Sr5Cr2N6 (space group C2/c) by HSE06 -> calculated band gap 1.43 eV
γ′-Ni3Ga by r²SCAN -> mass density 9.21 g cm⁻³, energy relative to the most stable decomposition products -23 meV atom⁻¹, crystal binding energy relative to isolated atoms 4.48 eV atom⁻¹, density of states at the Fermi energy 0.52 per eV per atom
ZrC53 (space group F-43m), (111) slab by r²SCAN (remark: may be polar) -> surface energy γ 1.80 J/m2
La2MgMnO6 (space group P21/c) by r²SCAN+U -> G 90 GPa, E 227 GPa
Y10Ir3Pd27 (space group I4/m) by r²SCAN -> G 63 GPa, E 165 GPa
NaGeB3 (space group R-3m) by r²SCAN -> electronic contribution to the dielectric constant from r2SCAN 7.13
lanthanum fluorosulfide (space group P63/mmc), (0001) slab by r²SCAN -> surface energy γ 0.76 J/m2
Mo3NH3 (space group P-3m1), (0001) slab by RPBE -> DFT (RPBE) adsorption energy for H* -0.72 eV, ΔE_H* − ΔE_OH* from RPBE -1.65 eV